DFT results

Within HSE06, a (001)-oriented CsSmSiS4 surface in P2_12_12_1 (top layer Cs, then S, from the bulk band edges) (remark: 4f levels left out) is found to have an electron affinity of 0.62 eV.
Within HSE06, a (001)-oriented NiGeO3 surface in Pmma (top layer O, then Ge and 2 O, from the bulk band edges) is found to have an electron affinity of 5.46 eV.
Within r2SCAN+rVV10, the (210) facet of galena (PbS) in Fm-3m (top layer half a plane of PbS, then PbS, from the bulk band edges) is found to have an electron affinity of 3.77 eV. Experimentally, PbS (Fm-3m) has an electron affinity of 4.6 eV (300 K).
The (11-20) surface of Ca2YSbO6 in R-3 (ending in O over O and O, from the bulk band edges) was studied in r2SCAN, where its electron affinity equals 1.53 eV.
Within HSE06, a (11-20)-oriented SrAs surface in P-62m (top layer Sr, then 2 Sr and 6 As, from the bulk band edges) is found to have an electron affinity of 1.32 eV.
Within HSE06, a (100)-oriented InP4N7 surface in Pmn2_1 (top layer P, then N, from the bulk band edges) is found to have an electron affinity of 3.06 eV.
a (01-18)-oriented HgCdTe2 surface in R3m (top layer HgTe (out of HgCdTe2), then HgCdTe2, from the bulk band edges) was studied in HSE06, where its electron affinity equals 4.97 eV.
a (10-10)-oriented MgCN2 surface in P6_3/mmc (top layer CN2, then 2 Mg, from the bulk band edges) was studied in HSE06, where its electron affinity equals 2.02 eV.
a (010)-oriented BiZn2VO6 surface in P-1 (top layer O, then ZnO, from the bulk band edges) was studied in HSE06, where its electron affinity equals 3.86 eV.
a (100)-oriented LiGaCl4 surface in P2_1/c (top layer Cl, then GaCl, from the bulk band edges) was studied in HSE06, where its electron affinity equals 3.39 eV.
a (010)-oriented C10H8N14Zn surface in P-1 (top layer N (out of 3 N), then N (out of HN2), half a plane of H, HN (out of HN2), 2 N (out of 3 N) and H, from the bulk band edges) was studied in HSE06, where its electron affinity equals 2.45 eV.
Within r2SCAN, a (11-23)-oriented CaZn3(CO3)4 surface in R32 (top layer O (out of 3 O), then half a plane of Zn, C, 2 O, half a plane of O, O, ZnC (out of ZnC2), 3 O, half a plane of O and C, from the bulk band edges) is found to have an electron affinity of 2.47 eV.
a (110)-oriented pre-perovskite PbTiO3 surface in I4/m (top layer Pb, then O, from the bulk band edges) was studied in HSE06, where its electron affinity equals 2.05 eV.
Within HSE06, a (100)-oriented orthorhombic Zr3N4 surface (top layer ZrN, then N, from the bulk band edges) is found to have an electron affinity of 3.19 eV.
a (100)-oriented Sr2CuInO3S surface in P4/nmm (top layer Sr2CuInO3S, then Sr2CuInO3S, from the bulk band edges) was studied in HSE06, where its electron affinity equals 1.90 eV.
a (110)-oriented AgAlTeS surface in I2_12_12_1 (top layer S, then AgAl, from the bulk band edges) was studied in HSE06, where its electron affinity equals 4.08 eV.
a (101)-oriented Rb3Mn2Cl7 surface in I4/mmm (top layer half a plane of Cl, then MnCl, Cl and Rb, from the bulk band edges) was studied in HSE06, where its electron affinity equals 1.70 eV.
a (31-1)-oriented Ba2Hf3O8 surface in C2/m (top layer O, then O and Hf, from the bulk band edges) was studied in r2SCAN, where its electron affinity equals 1.48 eV.
Within HSE06, a (10-10)-oriented NiSnTeO6 surface in P-31c (top layer NiO2 (out of NiTeO4), then TeO2 (out of NiTeO4) and Sn2O4, from the bulk band edges) is found to have an electron affinity of 6.01 eV.
a (110)-oriented β-AgAlO2 surface (top layer AlO, then O, from the bulk band edges) was studied in HSE06, where its electron affinity equals 5.12 eV.
The (100) surface of RuPS in P21/c (ending in S over Ru, from the bulk band edges) was studied in r2SCAN, where its electron affinity equals 4.74 eV.
Within HSE06, the (001) surface of Ca5Se4S in Immm (ending in half a plane of CaSe over CaSe, CaSe and CaS, from the bulk band edges) is found to have an electron affinity of 2.32 eV.
Within r2SCAN+rVV10, a (01-111)-oriented Ge3As2Se6 surface in R-3m (top layer Se, then Ge3As2Se4, from the bulk band edges) is found to have an electron affinity of 4.17 eV.
a (001)-oriented Ba2Cu2ThS5 surface in C2/m (top layer Cu, then BaS, from the bulk band edges) was studied in HSE06, where its electron affinity equals 2.81 eV.